Computed values

At the DFT-r2SCAN level, CeInPd (space group P6̄2m) shows a highest spin moment in any atom-centred sphere of 0.95 Bohr magnetons.